Calculated properties

We ran r²SCAN on trigonal MoSi5C6 [#156] (remark: without LO-TO splitting) and found that its highest optical phonon frequency at Γ is 905 cm⁻¹.